Computed values

When Na2Cd3Br8 (space group C2/m) is calculated with r²SCAN+rVV10 shifted to the HSE06 gap, the direct absorption onset at α = 1 μm⁻¹ is 4.20 eV, the calculated energy difference ΔE (absorption onset minus band gap) is 0.17 eV, the direct absorption onset at α = 10 μm⁻¹ is 5.01 eV, the linear absorption coefficient (direct transitions, 589 nm) is 0.00 per μm and the η_max of an ideal 0.5 μm thick solar cell (direct transitions only) is 0.0 %.

When V3W2Ru (space group P4/mmm) is calculated with DFT-r2SCAN, the V_zz(W) is 6.71 ×10²¹ V/m², the η_Q(W) is 0.00, the V_zz(Ru) is -5.16 ×10²¹ V/m², the η_Q(Ru) is 0.00, the absolute value of the nuclear quadrupole coupling constant of ruthenium is 57.4 MHz and the highest-frequency Ru NQR line is 17.2 MHz.